Calculated properties

At the optB88-vdW//rev-vdW-DF2 level, the reaction H2O* → OH* + H* on Ru(10-15) precovered with 1.8 PhEt per nm² (1.69 nm² cell, PhEt: ethylbenzene) (remark: the same calculation in rev-vdW-DF2 missed its lab check on clean surfaces' barriers; any barrier to entering the layer is left out) shows a transition-state energy relative to the gas-phase reactant of 0.05 eV.
At the RPBE//r²SCAN+rVV10 level, the reaction OH* + tBuOH → OtBu* + H2O (surface group's replacement) on hydroxylated β-Ga₂O₃ substrate, (010) face, OH site density 5.8 nm^-2 (terminal) and 5.8 nm^-2 (bridging) (A = 1.37 nm² per surface cell) (remark: not checked against measurements) shows an E_ads of the unreacted molecule (negative = bound) of 0.27 eV, a ΔE_rxn from the separated reactants to the separated products of 0.54 eV, a ΔE_rxn from the separated reactants to the separated products, at the most favourable site found of 0.46 eV, a reaction energy ΔE, separated reactants → adsorbed products (before desorption) of 0.36 eV and an E_des (product) of 0.17 eV.
According to optB86b-vdW on r²SCAN geometries, vacancy-mediated migration of Cd in AlOs [Pm3̄m] (Os sublattice, paired with V_Os, rich limits at the elemental references or the onset of spontaneous vacancy formation, other compounds not considered) (remark: the same calculation in r2SCAN missed its lab check; an upper bound; diffusion in real samples may be far faster) has an activation energy of diffusion with equilibrium vacancies, Os-rich of 4.06 eV and an activation energy of diffusion with equilibrium vacancies, Al-rich of 3.32 eV.
At the r²SCAN on HSE06 geometries level, Mg substituting for In neighboring Si substituting for In in c-indium sesquioxide (charge +1, spin 1/2, on the In site with 6 O at a mean 2.18 Å and the In site with 6 O at a mean 2.19 Å, about C1 symmetry, nucleus: In with 6 O at 2.13 to 2.34 Å, 2.13 Å from the atom with the most spin) (remark: a lower, rearranged state exists; the isotropic part lacks core polarization) shows an isotropic part of the ¹¹⁵In hyperfine interaction of -125 MHz and an axial component of the ¹¹⁵In hyperfine tensor, (A∥ − a_iso)/2 of -2.93 MHz.
At the GGA-PBEsol level, Zn migration by the interstitial mechanism in theta-Al2O3 [C2/m] (path: the lowest for long-range travel along one line, charge 0) (remark: a rival form or path lies close; not checked against measurements) shows a lowest eigenvalue of the saddle-point elastic dipole tensor relative to the orientation-averaged ground state (positive for lattice expansion) of 1.1 eV, a ΔP2 (ΔP1 ≤ ΔP2 ≤ ΔP3), principal values of the saddle-point elastic dipole minus the orientation-averaged ground-state dipole, positive = expansive of 2.4 eV and a largest principal value of the saddle-point elastic dipole tensor relative to the orientationally averaged ground-state dipole tensor (positive for lattice expansion) of 12.7 eV.
According to HSE, Hf substituting for Al neighboring the Al vacancy in wurtzite aluminium nitride (charge +1, spin 3/2, about Cs symmetry, nucleus: N with 3 Al at 1.89 to 1.94 Å, 3.54 Å from the atom with the most spin) (remark: the ground state is unsure) has an isotropic hyperfine parameter A_iso of ¹⁴N of 9.69 MHz, a ¹⁴N anisotropic hyperfine constant b (A∥ = a + 2b) of 12.2 MHz, a quadrupolar coupling constant CQ for nitrogen-14 of 5.21 MHz, a quadrupole asymmetry parameter of 0.09, a ∫(ρ↑ − ρ↓) dV over the atom's Voronoi cell of 0.812 electrons and a s-orbital spin population in the atom's PAW sphere of 0.020 electrons.
At the harmonic transition-state theory on RPBE//rev-vdW-DF2 level, the reaction CCHCO* → CHC* + CO* on Pt(111) shows a lg(k_fwd/s⁻¹) at 200 °C of 5.0, a lg(k_fwd/s⁻¹) at 300 °C of 6.6, a lg(k_fwd/s⁻¹) at 400 °C of 7.7 and a log10 kb (s⁻¹ per site, unit coverages) at 300 °C of 6.0.
At the r²SCAN molecular dynamics level, one impact of a neutral 50 eV Ar atom on amorphous SiO₂ with 1.4 free OH groups per nm² (incident along the normal, aimed at a point 0.1 Å from the highest Si atom, on a line that passes 1.28 Å from O at the top and 1.96 Å from H 0.1 Å above the top, slab at 0 K, depths below the host's highest atom, negative above it) (remark: one trajectory, not a mean; a learned potential made the glass) shows a projectile dNN (t = 0.8 fs) of 3.33 Å, a projectile dNN (t = 5 fs) of 2.74 Å, a projectile dNN (t = 9.2 fs) of 2.20 Å, a projectile dNN (t = 13.6 fs) of 1.79 Å, a projectile dNN (t = 18.4 fs) of 1.52 Å and a projectile dNN (t = 20.9 fs) of 1.39 Å.
According to rev-vdW-DF2, cyclo[C(CH₂CH₂)CHCHCHCH]* + * → cyclo[C(CH₂CH)CHCHCHCH]* + H* over Ir(100) (remark: not checked against measurements) has a ΔE of reaction with adsorbates at infinite separation of -0.50 eV.
According to DD-r²SCAN, Cr substituting for Ti in anatase titania (overall spin moment 1 μB when the defect charge is +1, 2 μB when it is 0) (remark: the host also self-traps holes; such barriers missed their lab check, and real ones can be far lower) has a classical h⁺ capture barrier (CCD curve crossing, q_initial = 0) of 0.04 eV and an Eb (Marcus), hole capture, q = 0 of 0.00 eV.
At the HSE level, P42/nmc tetragonal Hf₀.₂₅Zr₀.₇₅O₂, Y on 6.25% of cation sites, compensating O vacancies on 1.56% of O sites (no applied stress, one SQS realization with cell contents Zr₂₃Hf₇Y₂O₆₃) (remark: the same calculation in r2SCAN+rVV10 missed its lab check) shows a tr(ε^S)/3 (static, relative) of 47.9, a minimum principal value of the static relative permittivity tensor at fixed strain of 20.9, a median principal value of the static relative permittivity tensor, constant strain of 57.6 and an ε_max^S (static, largest principal value) of 65.2.
According to r²SCAN+rVV10, the reaction Si-O + H2 → Si-H + H-O of one molecule with one Si-O bond in amorphous ZrSiO4 (at one 1.61 Å bond picked for a low transition state, with the attacked Si bonded to 4 O, and the leaving O to 1 Si and 1 Zr at an angle of 126° to the bond) (remark: barely checked against measurements; a learned potential made the glass; other bonds change too; probably about 0.2 eV too low, to judge by coupled cluster on molecules; the search is unsure in glasses with a metal; the attacked bond doesn't fully break) has a transition state energy ETS (referenced to the free gas and pristine glass) of 1.34 eV and a ΔE‡ relative to the molecule's lowest minimum beside the bond of 1.36 eV.
At the DD-RSH-CAM level, Ta substituting for Al in luzonite-type AlGa₃As₄ (ordered alloy) (remark: a charge may not be stable) shows a highest stable defect charge state of 2 e.
At the HSE06-D3(BJ)//r²SCAN+rVV10 with a CCSD(T) cluster correction level, the reaction N-SiH2(NEt2)* + NH3 + NH3 → N-SiH2(NH2)* + HNEt2 + NH3 (co-reactant's ligand exchange; following N-H* + SiH2(NEt2)2 → N-SiH2(NEt2)* + HNEt2; the grafted Si is bonded to one NH of the surface) on β-phase Si₃N₄(0001) at coverages of 6.0 NH₂ nm⁻² and 6.0 NH nm⁻² (in-plane supercell area of 1.50 nm²) (remark: not checked against measurements) shows a joint adsorption energy of both molecules before reaction, negative if bound of -0.66 eV, a ΔE_rxn (separated reactants → separated products) of 0.17 eV, a ΔE (separated reactants → adsorbed products, before desorption) of -0.57 eV and a desorption energy for both volatile products of 0.75 eV.
According to r²SCAN+rVV10, lone scandium adatom on suspended monolayer 1H-MoTe₂ with one oxygen dopant replacing an Te atom of the upper face (remark: not checked against measurements; a trap on the path costs more to leave; from below, a trap on the path costs more to leave; the highest hop lies on one face, not in the crossing) has an Ea for penetration of the sheet from above, from the landing site of 2.13 eV and a through-layer migration barrier for an atom landing on the lower face, relative to its landing site of 0.41 eV.
At the r²SCAN-D4/SMD//B3LYP-D4 level, the aqueous cleavage of the Si-O bond of SiF3-OHf(OH)3 (a cluster model of a silicate of Hf) by OH⁻ (3 further explicit waters, etchant at 1 mol/L, associative path) (remark: this method missed its lab check; includes the metal's uptake of water; the metal may hold too few waters; forms with a further bridge, which can be much lower, were left out) shows a relative Gibbs energy of intermediate 3 (adduct, 25 °C, separated reactants = 0) of -89.5 kJ/mol, a G(TS4) − G(separated reactants) for Si-O cleavage at 25 °C of -56.7 kJ/mol and a free energy of the product complex with respect to the isolated reactants at 25 °C of -85.5 kJ/mol.
At the RPBE on rescaled r²SCAN geometries level, decohesion between adjacent (100) planes in titanium trialuminide [I4/mmm] (D0₂₂ structure, cleaved between planes 1.91 Å apart, both faces terminated by Ti and Al) (remark: not checked against measurements; may be of another magnetic state) shows an ideal work of separation to form two surfaces relaxed with (1×1) periodicity of 3.38 J m-2, a rigid decohesion energy (sum over both surfaces, no relaxation) of 3.39 J m-2 and a critical stress σc for rigid cleavage, estimated at the r²SCAN peak-stress opening of 22.0 GPa.
According to PBEsol ΔSCF on r²SCAN+rVV10 geometries, a B atom (in BH2; bonded to 2 H, and to 4 Ta of the surface) of the adsorbed product of the step BH3 → BH2* + H* on Ta(110) (clean surface) (adsorbed at an areal density of 0.81/nm²) (remark: not checked against measurements; the product may have lower forms) has a B 1s BE shift from B with 3 bonded H neighbors in BH₃ vapor (WF of the adsorbate-free surface added) of -5.27 eV.
At the r²SCAN level, an additional Br atom in a-W₂N (in one cell, at the most stable site, with nearby atoms W 2.59, W 2.59, N 2.84, N 2.90, N 2.95, N 2.96, W 2.97 Å away) (remark: a most stable site has a host atom moved to another place, and a lower one may have been missed; a learned potential made the glass) shows a Bader effective charge of Br of -0.53 e, an approximate partial molar volume of bromine (per atom) of 14.4 Å3 and a largest displacement magnitude among host atoms (on N) of 2.06 Å.
At the GGA-PBEsol level, substitutional C at the N site in an amorphous HfO₂ stack between TiN(001) electrodes with 5.2 extra O/nm² (topmost electrode plane facing the oxide at interface 1, 1 Hf + 5 Ti ligands, Ns = 8.6×10¹³ cm⁻²) (remark: one site in one model) shows an atoms-in-molecules (AIM) net charge on the carbon atom of -1.70 e.
According to r²SCAN, Na on Sc's site in cubic Sc2O3 [Ia-3] (on the 8a site with 6 O neighbours at a mean 2.12 Å) has a d_min(Na–O), q = +2 of 2.13 Å, a sodium displacement from the lattice site in the +2 charge state of 0.66 Å, a d_min(Na–O), q = -1 of 2.27 Å and a sodium displacement from the lattice site in the -1 charge state of 0.05 Å.
According to LAK ΔSCF on r²SCAN geometries, an Al atom (bonded to 1 N at 1.84 Å and 7 Ti at 2.79 to 3.17 Å; bonded to the added N; in the electrode's outer plane) at N on O's site (1.6 Å into the amorphous HfO2 from the electrode's outer plane) in a stack of metal-insulator-metal stack (amorphous HfO₂, Ti₃AlC(001) electrodes) (remark: atoms' shifts narrowly missed their lab check; one small model of the interface; the stack's own moments are left out; the frozen core made Al's shifts 12% off in test molecules) has an Al 2p CLS vs. the same atom with the defect absent of -0.45 eV.
According to r²SCAN, ZrO₂ in the tetragonal P42/nmc phase with 3.12% barium and 6.25% tantalum substitution on the cation sublattice (no applied stress, one SQS realization with cell contents Zr₂₉Ta₂BaO₆₄) (remark: the same calculation in r2SCAN+rVV10 missed its lab check; the tetragonal cell has distorted in this method) has an energy relative to the polar o-phase (Pca2_1) of 21.3 meV per formula unit.
At the r²SCAN with semicore states level, an O atom (bonded to 3 In and 1 Ga at 1.85 to 2.54 Å) in amorphous In-Ga-O with In:Ga = 2:1 (defect-free quenched configuration #7) (remark: such values missed their lab check; a learned potential made the glass) shows an electric quadrupole coupling constant C_Q of the O-17 nucleus of 3.55 MHz.
According to DD-PBE0 on HSE06 geometries, F on O's site next to P on Si's site in HfSiO4 [I41/amd] (charge +1, spin 1/2, about Cs symmetry, nucleus: O with 1 Si at 1.65 Å and 2 Hf at 2.16 to 2.24 Å, 2.57 Å from the atom with the most spin) (remark: this charge is never the stable one) has a ¹⁷O A_iso of -35.7 MHz, an anisotropic part b of the ¹⁷O hyperfine interaction (A∥ = a_iso + 2b) of -10.2 MHz, an eQV_zz/h at the ¹⁷O nucleus of 3.16 MHz and a ∫(ρ↑ − ρ↓) dV over the atom's Voronoi cell of 0.067 electrons.
At the r²SCAN+rVV10//rev-vdW-DF2 level, the reaction Si2H6* → SiH3SiH2* + H* on Mo(321) precovered with 6.3 I per nm² (1.11 nm² cell) (remark: not checked against measurements; the layer rearranges into a higher form than its reference, and a lower one may exist; an adsorbate has partly split; an adsorbed state may be short-lived; it may split as it lands) shows a ΔE of reaction with adsorbates at infinite separation of -0.95 eV.
At the r²SCAN with semicore states level, a Ga atom (bonded to 5 O at 1.88 to 2.04 Å) in amorphous Ga-Zn-O with Ga:Zn = 5:1 (defect-free quenched configuration #3) (remark: such values missed their lab check; a learned potential made the glass) shows a gallium-71 quadrupolar coupling C_Q of -13.9 MHz.
According to DD-r²SCAN, O substituting for Sb in zincblende gallium(III) antimonide (spin state with total moment 1 μB for defect charge 0 and 0 μB for defect charge -1, metastable form of the defect at charge -1) (remark: one charge is never the lowest (negative U); from an extrapolated curve; such barriers missed their lab check, and real ones can be far lower) has a classical h⁺ capture barrier (CCD curve crossing, q_initial = -1) of 0.04 eV.
At the r²SCAN level, Si substituting for Ge neighboring Si substituting for Ge in α-quartz germanium oxide (charge 0, C1 symmetry, local vibrational mode: the 4th highest of 16) (remark: may lie within the host's longitudinal optical band) shows a fraction of the mode's kinetic energy on an O atom 1.62 Å from the defect's Si (larger fraction of 2 such atoms) of 0.25, a fraction of the mode's kinetic energy on one of the two Si atoms of the defect of 0.15, a fraction of the mode's kinetic energy on an O atom 1.63 Å from the defect's Si (largest fraction among 4 such atoms) of 0.13, a mode kinetic energy fraction on O at 1.63 Å from the defect Si atom (2nd highest value among 4 such neighbors) of 0.09, a fractional contribution to the mode's kinetic energy from the 3rd largest contributor of 4 oxygen atoms 1.63 Å from the defect's silicon of 0.08 and a proportion of the vibrational mode's kinetic energy carried by the other atom of the defect's Si pair of 0.07.
According to G₀W₀@r²SCAN + r²SCAN relaxation energies, Pt on W's site in WO3 [P21/c] (remark: spin-orbit coupling matters here, and is left out; less sure for a partly filled d or f shell; the host's gap is unsure; not converged with the cell's size; not checked against measurements) has a (-1/-2) thermodynamic transition level above the valence band edge of 1.38 eV.
At the TASK level, V_Ga near the interface of pseudomorphic Al₀.₅Ga₀.₅N on GaN(0001) (6.2 Å into the GaN from interface 1 (Ga-face (0001) GaN against Al₀.₅Ga₀.₅N), site bonded to 4 N) (remark: one site in one model; the defect moves or rebonds away from this site; a broken-symmetry spin state; the same calculation in HSE06 missed its lab check) shows an effective correlation energy U_eff at charge state +2 of -0.75 eV and an effective correlation energy U_eff at charge state +1 of 0.37 eV.
At the r²SCAN+rVV10 level, tetragonal (P42/nmc) HfO2 with C on 1.56% of the anion sites and compensating vacancies on 1.56% of the O sites (stress-free, Hf32CO62 cell) (remark: not checked against measurements; the tetragonal cell is distorted, and is tetragonal only on average; the atoms moved further after the cell was relaxed, which leaves some stress) shows a short lattice constant of the pseudocubic cell of 5.063 Å, a bpc (apc ≤ bpc ≤ cpc) of 5.065 Å and a largest pseudocubic lattice parameter of 5.156 Å.